1. C2Br3N in P21/c, at 1.5 GPa: r2SCAN+rVV10+SOC conduction-band effective mass 1.94 m_e